Simulation summary

Task: estimate the r2SCAN+rVV10 result for Mo₃Co₂NiSi₃ (molybdenum cobalt nickel silicide) (P3m1) (uniaxially strained by +2% along [11̄00], zero transverse strain).
Answer: electronic density of states near the Fermi level (within about 0.2 eV) 0.528 states/eV per atom, ΔE vs. the undeformed cell 4.291 meV/atom and tension-positive uniaxial stress 4.848 GPa

Task: estimate the PBEsol result for Zr₂CoSi₂ (zirconium cobalt silicide) (C2/m) (-0.75% uniaxial strain parallel to [001]).
Answer: electronic density of states near the Fermi level (within about 0.2 eV) 0.701 states/eV per atom, ΔE vs. the undeformed cell 0.682 meV/atom and tension-positive uniaxial stress -1.878 GPa